Simulation summary

Task: estimate the r²SCAN result for the (0 1 0) face of monoclinic CuAlTeS in Cc, No. 9.
Answer: E<sub>vac</sub> − E<sub>VBM</sub> 5.4 eV

Task: estimate the r²SCAN result for the (10-11) face of trigonal Mg<sub>3</sub>P<sub>2</sub> in P-3m1, No. 164.
Answer: E<sub>vac</sub> − E<sub>VBM</sub> 4.0 eV

Q: What does r2SCAN+rVV10 give for the (0001) face of rhombohedral Sb<sub>2</sub>TeI in R-3m, No. 166?
A: The E<sub>vac</sub> − E<sub>VBM</sub> is 4.3 eV.

Q: What does r²SCAN give for the (10-11) face of trigonal K<sub>4</sub>Zr<sub>5</sub>O<sub>12</sub> in P-3m1, No. 164?
A: The E<sub>vac</sub> − E<sub>VBM</sub> is 4.3 eV.

Task: estimate the r²SCAN result for the (1 1 0) face of monoclinic Mg<sub>2</sub>V<sub>2</sub>O<sub>7</sub> in C2/m, No. 12.
Answer: E<sub>vac</sub> − E<sub>VBM</sub> 7.8 eV

Q: What does r²SCAN give for the (10-14) face of rhombohedral ScAl(BO<sub>3</sub>)<sub>2</sub> in R-3, No. 148?
A: The E<sub>vac</sub> − E<sub>VBM</sub> is 7.3 eV.

Task: estimate the r2SCAN+U+rVV10 result for the (0001) face of rhombohedral TiGeO<sub>3</sub> in R-3, No. 148.
Answer: E<sub>vac</sub> − E<sub>VBM</sub> 5.6 eV

Q: What does r²SCAN give for the (1 0 0) face of tetragonal MgAl<sub>2</sub>S<sub>4</sub> in I-4, No. 82?
A: The E<sub>vac</sub> − E<sub>VBM</sub> is 6.6 eV.

Task: estimate the r²SCAN result for the (01-12) face of trigonal Sc<sub>4</sub>In<sub>2</sub>O<sub>9</sub> in P-3c1, No. 165.
Answer: E<sub>vac</sub> − E<sub>VBM</sub> 5.8 eV

Task: estimate the r²SCAN result for the (11-20) face of trigonal Zn<sub>4</sub>MnS<sub>5</sub> in P3m1, No. 156.
Answer: E<sub>vac</sub> − E<sub>VBM</sub> 6.0 eV

Task: estimate the r2SCAN+rVV10 result for the (1 1 2) face of tetragonal ordered Mg<sub>0.5</sub>Zn<sub>0.5</sub>Te in P-4m2, No. 115.
Answer: E<sub>vac</sub> − E<sub>VBM</sub> 5.8 eV

Q: What does r2SCAN+rVV10 give for the (1 0 0) face of orthorhombic AsPO<sub>4</sub> in Pnma, No. 62?
A: The E<sub>vac</sub> − E<sub>VBM</sub> is 9.1 eV.

Task: estimate the r²SCAN result for the (1 1 0) face of NaScSi<sub>2</sub>O<sub>6</sub> pyroxene.
Answer: E<sub>vac</sub> − E<sub>VBM</sub> 7.2 eV

Q: What does r2SCAN+rVV10 give for the (1 1 0) face of tetragonal Al<sub>2</sub>BiSb in I-42d, No. 122?
A: The E<sub>vac</sub> − E<sub>VBM</sub> is 4.8 eV.

Task: estimate the r²SCAN result for the (1 1 2) face of triclinic V<sub>4</sub>O<sub>7</sub> in P-1, No. 2.
Answer: E<sub>vac</sub> − E<sub>VBM</sub> 5.2 eV

Q: What does r2SCAN+rVV10 give for the (0 0 1) face of orthorhombic K<sub>2</sub>MoS<sub>4</sub> in Pnma, No. 62?
A: The E<sub>vac</sub> − E<sub>VBM</sub> is 5.2 eV.

Task: estimate the r2SCAN+U result for the (1 0 0) face of alpha-Mn<sub>2</sub>SiO<sub>4</sub>.
Answer: E<sub>vac</sub> − E<sub>VBM</sub> 4.5 eV

Task: estimate the r²SCAN result for the (001) surface of TaNbO4 in P21.
Answer: E<sub>vac</sub> − E<sub>VBM</sub> 4.9 eV

Task: estimate the r²SCAN result for the (1 0 -1) face of triclinic KSb<sub>2</sub>Se<sub>4</sub> in P-1, No. 2.
Answer: E<sub>vac</sub> − E<sub>VBM</sub> 4.6 eV

Q: What does r²SCAN give for the (10-14) surface of LuBi(BO3)2 in R-3?
A: The E<sub>vac</sub> − E<sub>VBM</sub> is 6.2 eV.

Q: What does r2SCAN+rVV10 give for the (0 0 1) face of orthorhombic Ba<sub>2</sub>IrO<sub>5</sub> in Pnma, No. 62?
A: The E<sub>vac</sub> − E<sub>VBM</sub> is 3.4 eV.

Q: What does r²SCAN give for the (2 -2 1) face of triclinic ZnNi<sub>9</sub>O<sub>10</sub> in P-1, No. 2?
A: The E<sub>vac</sub> − E<sub>VBM</sub> is 4.8 eV.

Q: What does r2SCAN+rVV10 give for the (0 0 1) face of orthorhombic BiInTe in Pnma, No. 62?
A: The E<sub>vac</sub> − E<sub>VBM</sub> is 5.2 eV.

Q: What does r²SCAN give for the (0001) surface of Na4Pt3O8 in R-3m?
A: The E<sub>vac</sub> − E<sub>VBM</sub> is 1.6 eV.

Task: estimate the r²SCAN result for the (0 0 1) face of orthorhombic CuAlSnS<sub>4</sub> in Imma, No. 74.
Answer: E<sub>vac</sub> − E<sub>VBM</sub> 5.9 eV

Q: What does r2SCAN+rVV10 give for the (1 0 -2) face of monoclinic K<sub>2</sub>TeCl<sub>6</sub>?
A: The E<sub>vac</sub> − E<sub>VBM</sub> is 6.6 eV.

Task: estimate the r2SCAN+rVV10 result for the (0 0 1) face of tetragonal AgIn<sub>2</sub>SbTe<sub>2</sub> in I-4m2, No. 119.
Answer: E<sub>vac</sub> − E<sub>VBM</sub> 5.1 eV

Q: What does r²SCAN give for the (102) surface of Mg2SnGeN4 in I-42m?
A: The E<sub>vac</sub> − E<sub>VBM</sub> is 5.3 eV.

Task: estimate the r2SCAN+rVV10 result for the (1 0 0) face of cubic K<sub>2</sub>Sn<sub>2</sub>O<sub>3</sub>.
Answer: E<sub>vac</sub> − E<sub>VBM</sub> 1.6 eV

Task: estimate the r²SCAN result for the (1 0 -2) face of monoclinic Cs<sub>2</sub>Ba<sub>2</sub>O<sub>3</sub> in P2<sub>1</sub>/c, No. 14.
Answer: E<sub>vac</sub> − E<sub>VBM</sub> 1.9 eV

Task: estimate the r²SCAN result for the (1 0 0) face of monoclinic Ca<sub>3</sub>AlN<sub>3</sub> in P2<sub>1</sub>/c, No. 14.
Answer: E<sub>vac</sub> − E<sub>VBM</sub> 2.2 eV

Q: What does r2SCAN+rVV10 give for the (1 0 0) face of davidlloydite (Zn<sub>3</sub>(AsO<sub>4</sub>)<sub>2</sub>·4H<sub>2</sub>O)?
A: The E<sub>vac</sub> − E<sub>VBM</sub> is 6.8 eV.